First-principles data

Compound & Symmetry & Theory & Remark & Result \\
\hline
HgAl2O4 & P-42m & MACE-MPA-0 (machine-learned potential) & - & lowest q = 0 optical phonon frequency ν_opt (minus sign if imaginary) 57.09 cm⁻¹ \\
orthorhombic Cu2MnGeSe4 & - & GAM & doubtful: it includes the strain energy of another functional's geometry & E_f -0.24 eV per atom \\